Task: estimate the DFT-PBE result for GeSi2O6 (space group C222) (+1.5% biaxial strain in the (001) plane) (remark: doubtful).
Answer: hole mass (harmonic mean over directions) 2.657 m_e

Q: What does PW91 give for NiPd2PtSi4 (space group Pm) ((001) plane strained biaxially by -1.6%)?
A: The density of states within about 0.2 eV of the Fermi level is 0.297 states/eV per atom, the energy relative to the unstrained cell is 5.597 meV/atom and the mean in-plane stress, positive in tension is -3.624 GPa.

Q: What does GFN1-xTB (tight binding) give for Si7C4Ge3 (space group R3m) ((0001) plane strained biaxially by -1.5%)?
A: The density of states within about 0.4 eV of the Fermi level is 0.227 states/eV per atom.

Q: What does PBE0@PBE give for rutile SnO2 (space group P42/mnm) (-3% uniaxial strain along [001])?
A: The calculated band gap is 3.65 eV.
Experiment gives SnO2 (P42/mnm) a band gap of 3.6 eV (n-type).